Task: estimate the MACE-MPA-0 (machine-learned potential) result for Li2ZnGeO4 (C2/m).
Answer: softest optical mode frequency at q = 0 (negative if unstable) 136.5 cm^-1